Computed values

compound; space group; system; method; remark; result
diamond (carbon); -; Fe interstitial defect (Fe_i), charge +2; PBEsol (partly with r2SCAN force constants) + T-matrix; "not checked against measurements; from a small supercell, whose images affect the defect strongly"; frequency of the lowest phonon-scattering resonance, sharp or broad, determined from scattering phase shifts 6.1 THz
a bilayer of GaSe-type Ga2SeTe (Te-Ga-Ga-Se from the bottom) on SnSe2 in AbC CaaC stacking; -; sites lettered from the bottom, anions in capitals, strained to a common lattice; optB86b-vdW; "not checked against measurements; rough, as the gap is nearly or fully closed; sensitive to the choice of valence shells"; "energy relative to AbC AbbA stacking 97.39 meV per unit cell; interlayer separation measured between the facing planes of atoms 3.949 Å"
Ta(NtBu)(NEt2)3 adsorbed on bare β-Ga2O3(010); -; coverage 0.49 per nm², intact; RPBE-D3//r2SCAN+rVV10; "not checked against measurements; the surface is metastable, as it has a lower form"; electronic adsorption energy ΔE_ads, exothermic negative -3.01 eV
O vacancy with added F near the interface of Al2O3 on the (0001) face of 4H-SiC; -; 0.8 Å into the amorphous Al2O3 from interface 1, the Si face, (0001), of 4H-SiC against Al2O3; DFT-HSE06; "one site in one model; a lower structure may be missing; not checked against measurements"; binding energy of F relative to the gas-phase atom (Fermi energy at the valence-band maximum of 4H-SiC, positive if favourable) 5.48 eV
CF2O* → CF2* + O* on Ir(100); -; -; RPBE//rev-vdW-DF2; the reactant is unbound in this method, so this means little; activation energy (Ea) relative to the adsorbed reactant state 0.65 eV
Tm-doped polar orthorhombic ZrO2 (Pca2₁) with Tm on 6.25% of cation sites and charge-compensating vacancies on 1.56% of O sites; -; stress-free, one quasi-random Zr30Tm2O63 cell; r2SCAN+rVV10; -; "mean Tm charge state from Bader partitioning, positive for electron loss 2.20 e; mean Zr charge state from Bader partitioning, positive for electron loss 2.69 e; mean O charge state from Bader partitioning, positive for electron loss -1.35 e"
amorphous phase of MgSiO3; -; one H2O molecule, at one cell's bottleneck, in a ring of 2 Mg, 5 Si and 7 O atoms, centred 1.75 Å from the nearest atom of the undisturbed glass, closest contact H to O 1.85 Å; PBE0-D3(BJ) on r2SCAN+rVV10 geometries; "not checked against measurements; a learned potential made the glass; for the intact gas, which may also react with the glass; one of the path's saddles is unconfirmed, so the barrier may be too low; a lower path may be missing"; "permeation energy barrier ΔE_perm (top of the easiest pathway through the glass, with the free gas as zero) 1.27 eV; migration energy Em (deepest site to the peak of the lowest-barrier path across the glass) 2.08 eV"
N_Si + H near the SiO2/Si(001) interface (model 2); -; 8.3 Å into the Si from interface 1; HISS; "one site in one model; the passivant doesn't stay bonded at the defect; not checked against measurements"; "hydrogen binding energy (positive when bound, relative to the free atom) for a charge-conserving reaction at q = 0 3.02 eV; energy gained on binding a free hydrogen atom when the Fermi level lies at the valence band maximum of silicon 2.57 eV; BE relative to gas-phase atomic H (EF = (EC + EV)/2 of Si, positive = favorable binding) 3.02 eV; binding energy relative to an isolated H atom with the Fermi level at the Si conduction band minimum (positive = bound) 2.83 eV"
w-aluminium nitride; -; Si–Ti defect pair (Si_Al–Ti_Al), charge 0, spin 1, about C1 symmetry, nucleus: Ti with 4 N at 2.06 to 2.18 Å, part of the defect and with the most spin; DFT-HSE06; -; "spin density integrated over the atom's Voronoi cell 1.597 electrons; integrated s spin density inside the atomic PAW sphere 0.011 electrons; atomic p spin population ρp (PAW sphere) 0.011 electrons; d-projected spin magnetization within the atom's PAW sphere 1.462 electrons"
rearranged form of amorphous Si3N4 with F and NH; -; one impact of a neutral 25 eV Ne atom, incident along the normal, aimed at a point 0.1 Å from the highest Si atom, on a line that passes 0.69 Å from F 0.6 Å above the top and 0.10 Å from Si 0.8 Å below the top, slab at 0 K; r2SCAN molecular dynamics; "one trajectory, not a mean; a learned potential made the glass"; "highest recoil energy among the slab's fluorine atoms 13.29 eV; highest recoil energy among the slab's hydrogen atoms 0.26 eV"
carborundum (SiC); P63mc, No. 186; interstitial Ni atom at an edge-type threading dislocation (a-type), 4H polytype, Burgers vector 1/3⟨11-20⟩, line along [0001], glide plane (1-100), lowest core structure found, one defect per 10.1 Å of line; DFT-r2SCAN; -; "nearest-neighbour distance of Ni in the bulk, charge state 0 1.98 Å; q_Löwdin(Ni), bulk, defect charge 0 0.68 e; V_rel in bulk (charge state 0) 8.6 Å^3"
the gas-phase oxygen transfer Ir(hfac)(CO)2 + N2O → IrO(hfac)(CO)2 + N2; -; hfac: hexafluoroacetylacetonate; PW6B95-D3(BJ)//ωB97X-D3(BJ); "the same calculation in ωB97M-V missed its lab check on activation energies; a far lower saddle may exist"; enthalpy of the singlet transition state for step 1 of 2 relative to the separated reactants at 298 K 185.8 kJ mol⁻¹
oxygen interstitial near the heterointerface of an amorphous Al2O3 film on amorphous InGa3Zn2O8; -; 0.8 Å into the amorphous InGa3Zn2O8 from interface 1, bonded to 1 O + 1 Zn at charge +1, bonded to 1 Al + 1 Ga + 1 Zn at charge -2; DFT-HSE06; "one site in one model; includes a wider rearrangement of the stack; the defect moves or rebonds away from this site; not converged with the cell's size; its depth differs with its charge; this method missed its lab check"; effective correlation energy U_eff at charge state -1 -1.27 eV
a-In-Zn-O (cation ratio In:Zn = 1:5); -; "O atom (of a hydroxyl; neighbours Zn at 1.94 Å (which has 4 O), Zn at 1.97 Å (4 O), Zn at 2.40 Å (4 O); H at 1.014 Å; 1.01 Å from the defect) at interstitial H (charge +1; as a hydroxyl; nearest metals Zn at 2.3 Å, Zn at 2.4 Å, Zn at 2.5 Å, Zn at 2.6 Å and Zn at 3.1 Å)"; DFT-r2SCAN; "such values missed their lab check; a learned potential made the glass; the sign means little, as η is near 1"; "¹⁷O QCC (C_Q) 3.65 MHz; electric field gradient asymmetry parameter 0.85"
hexagonal La2O3; P-3m1; Al on La's site next to Ge on La's site, charge -1, C1 but nearly Cs symmetry, local vibrational mode: the 3rd highest of 4, mainly a stretch of O-Al; PBEsol at r2SCAN's lattice; its lab check passed, but had no case like this; ν_harm 629 cm-1
amorphous In-Zn oxide (In:Zn = 2:1); -; "O atom (bonded to 3 In; 1.58 Å from the defect) at interstitial H (charge -1; as a hydroxyl; nearest metals In at 2.5 Å, Zn at 2.5 Å, In at 2.6 Å, In at 2.7 Å and In at 3.0 Å)"; DFT-r2SCAN; "not checked against measurements; a learned potential made the glass; it may ionize in a larger cell; metals trap two of the electrons, and in HSE06 such forms are almost never as stable as charge +1; without the cell's charged background, about 0.2 eV higher per unit of positive charge; with the core hole its sign may differ"; "initial-state O 1s core-level binding energy shift relative to the O average in the defect-free film -0.11 eV; initial-state O 1s core-level binding energy shift relative to the same atom in the defect-free structure 0.07 eV"
surface-bound SiCl2SiCl3 on (210)-oriented HfSi (silicon termination, axial lengths b < c < a); -; -; optB88-vdW//rev-vdW-DF2; "the same calculation in rev-vdW-DF2 missed its lab check; some starts fell apart, so it may be short-lived"; formation energy referenced to gas-phase HCl, SiH4 and H2 -6.52 eV
Sb-substituted anatase TiO2 (I41/amd) ([Sb] = 1.8×10²¹ cm⁻³, 6.25% of Ti sites); -; periodic array of neutral dopants, at the undoped r2SCAN lattice, no spin-orbit coupling; LAK on r2SCAN geometries; the same calculation in HSE06 missed its lab check; "c-axis electron conductivity mass of the pristine host under equivalent rigid-band n-type doping 13.5 m0; conductivity effective mass perpendicular to c (pristine host, rigid-band model, same electron density) 0.782 m0"
H/Si(111) at a coverage of one H on every top-layer Si atom; -; "etch step (*Si)2SiI2 → the surface without it + SiI2(g) (SiI2 leaving; once the site has reacted with 1 HI), 1.15 nm² cell"; transition-state theory on HSE06-D3(BJ)//r2SCAN+rVV10; "r2SCAN+rVV10 missed its lab check on barriers; the products lie above the transition state; the saddle may be that of another motion"; "log10(k/s⁻¹) for barrier crossing at 25 °C -27.8; log10(k/s⁻¹) for barrier crossing at 250 °C -9.9; log10(k/s⁻¹) for barrier crossing at 600 °C -0.3"
ordered GeSe0.75S0.25; P-1, No. 2; Ge-site Sc (Sc_Ge), an ordered alloy, on the 2i site with 1 S + 2 Se neighbours at a mean 2.53 Å; DFT-HSE06; "a further charge may be stable; this method missed its lab check"; "most positive thermodynamically stable charge state 1 e; lowest stable charge state q 0.00 e"
alpha-cristobalite SiO2 (101) surface, single silanol coverage 4.9 /nm²; -; reaction O-H* + ReF6 → O-ReF5* + HF (first ligand exchange), 1.63 nm² cell; HSE06-D3(BJ)//r2SCAN+rVV10; r2SCAN+rVV10 missed its lab check on barriers; "energy barrier measured from the adsorbed state 0.68 eV; ΔETS with reactants at infinite separation as reference 0.32 eV; reverse barrier height with respect to the products in their adsorbed state 0.62 eV; overall activation energy, largest rise from any state to a later one, with desorption included 0.68 eV"
the aqueous cleavage of the Si-O bond of Si(OSiH3)(OH)2-OSiH3 (a cluster model of SiO2) by H3PO4 with H3O⁺; -; 3 further explicit waters, etchant at 1 mol/L, its parts already together, associative path; r2SCAN-D4/SMD//B3LYP-D4; "this method missed its lab check; the change with temperature is unreliable"; "log10 of the Eyring rate constant per bond (s⁻¹) at 80 °C and 1 M preassociated etchant 0.1; log10 of the Eyring rate constant per bond (s⁻¹) at 160 °C and 1 M preassociated etchant 0.4"
Gd_Hf at the head-to-tail 90° (011) DW in o-Hf0.5Zr0.5O2 (Pca21); -; a twin that exchanges b and c, by the operation (a,c,b), cations ordered in planes that alternate along a, charge -1, defect at (0, 0, 0) of the non-polar parent's cell, one defect per 75 Å² of wall, wall moving with oxygen staying in its cation tetrahedron; PBEsol on r2SCAN+rVV10 geometries; not checked against measurements; barrier to domain-wall motion in the defect-free reference, same wall area 0.068 eV
beta-ZrF4 (-111); -; ligand transfer F* + Zn(C2H5)2 → C2H5* + ZnF(C2H5), which hands C2H5 to a top Zr atom (originally bonded to 6 F), 1.80 nm² cell; rev-vdW-DF2//r2SCAN+rVV10; "r2SCAN+rVV10 missed its lab check on barriers; a lower path may exist"; "energy barrier from the adsorbed state 0.51 eV; saddle-point energy relative to the separated reactants 0.05 eV; energy barrier of the back reaction from the adsorbed products 0.02 eV"